trigonal Li₂ZrN₂ (P3̄m1, trigonal)
functional: r2SCAN
formation energy: -1.3 eV per atom

tetragonal TlAlSe₂ (I4/mcm, tetragonal)
functional: a learned potential, harmonic, on a structure that the potential relaxed and DFT didn't
lowest optical phonon at Γ (negative if imaginary) by a learned potential: 17 cm⁻¹
highest phonon at Γ without the LO shift by a learned potential: 414 cm⁻¹
lowest phonon among the waves that double the cell (negative if imaginary) by a learned potential: 11 cm⁻¹
most imaginary phonon (negative, or 0 if there is none) by a learned potential: 0 cm⁻¹
top of the phonon spectrum by a learned potential: 420 cm⁻¹
mean phonon frequency by a learned potential: 156 cm⁻¹

rhombohedral ordered Hf₀.₃₇₅Zr₀.₆₂₅N (R3̄m, rhombohedral)
functional: r2SCAN
bulk modulus: 268 GPa

ScAsS (P21/m)
functional: r2SCAN
volume: 18 Å³ per atom

triclinic ZnIn₃AsSe₄ (P1, triclinic)
functional: HSE06
computed least direct gap: 1.67 eV

pirquitasite (Ag₂ZnSnS₄) (I4̄, tetragonal)
functional: Boltzmann equation in the hybrid HSE06
share of the lattice thermal conductivity that is tunnelling between modes at 300 K by the Boltzmann equation in HSE06: 6.92 %
ratio of the best direction's lattice thermal conductivity to the worst's at 300 K by the Boltzmann equation in HSE06: 1.07
lattice thermal conductivity in its worst direction at 300 K by the Boltzmann equation in HSE06: 1.37 W/(m K)
mean width of the phonons, as a share of their frequency, at 300 K by the Boltzmann equation in HSE06: 3.34 %
mean lattice thermal conductivity in HSE06 at 300 K: 1.4 W/(m K)

L10 PtCd
functional: Meep, on r2SCAN
wire-grid extinction ratio at 365 nm: 22.1 dB
wire-grid transmittance at 365 nm: 65 %

triclinic Y₄Zr₃O₁₂ (P1̄, triclinic)
functional: Boltzmann equation in r2SCAN
share of the lattice thermal conductivity that is tunnelling between modes at 300 K by the Boltzmann equation in r2SCAN: 9.15 %
ratio of the best direction's lattice thermal conductivity to the worst's at 300 K by the Boltzmann equation in r2SCAN: 1.37
lattice thermal conductivity in its worst direction at 300 K by the Boltzmann equation in r2SCAN: 5.37 W/(m K)
mean width of the phonons, as a share of their frequency, at 300 K by the Boltzmann equation in r2SCAN: 2.10 %
mean lattice thermal conductivity at 300 K by the Boltzmann equation in r2SCAN: 6.37 W/(m K)
mean lattice thermal conductivity in r2SCAN at 300 K in grains of 20 nm: 2.74 W/(m K)

monoclinic Cu₂ZnIn₂S₅ (Cm, monoclinic)
functional: ensemble Monte Carlo (on r2SCAN's valleys corrected by HSE06)
fall of the electrons' velocity between the field of its maximum and twice that field: 26 %
maximum drift velocity of electrons: 1.80 10⁷ cm/s
field at which electrons reach 90% of their maximum velocity: 21 kV/cm
electron mobility along the field by Monte Carlo: 1200 cm²/(V s)
field at the electrons' peak velocity: 30 kV/cm
mean energy of electrons at 100 kV/cm: 0.748 eV

Heusler Co₂MnSi, double counting: fixed, bands: r2scan, kelvin: 600, wavelength: 5000
functional: r2SCAN+DMFT at 600 K with a fixed double counting
paramagnet's gap in DMFT's optics: 0.0 eV
reflectance at 5000 nm by DMFT: 79 %
absorption coefficient at 5000 nm by DMFT: 21.1 per μm
weight of the conductivity under 0.5 eV by DMFT, as a share of the bands': 39 %
solar absorptance of a flat surface by DMFT: 43 %
daylight transmittance of a metal's 10 nm film by DMFT: 18 %
experiment: Co2MnSi (full-Heusler, Fm-3m): band gap = 0 eV (metallic, no gap)

tetragonal Ga₂SiTe (I4̄2d, tetragonal)
functional: Boltzmann equation in r2SCAN
share of the lattice thermal conductivity that is tunnelling between modes at 300 K by the Boltzmann equation in r2SCAN: 0.99 %
ratio of the lattice thermal conductivity in r2SCAN at 300 K in the best direction to that in the worst: 1.13
lattice thermal conductivity in r2SCAN at 300 K in the worst direction: 10.87 W/(m K)
mean width of the phonons, as a share of their frequency, in r2SCAN at 300 K: 0.6 %
mean lattice thermal conductivity at 300 K by the Boltzmann equation in r2SCAN: 11.78 W/(m K)

orthorhombic BaAu₂In (Pnma, orthorhombic)
functional: r2SCAN
volume: 27 Å³ per atom